With vdW-DF-cx, we obtain for monoclinic Nb3TaV [Cm] (remark: doubtful: it includes the strain energy of another functional's geometry) an alloy formation enthalpy from the I4/m parent compounds TaNb4 and TaV4 of 32.81 meV atom⁻¹.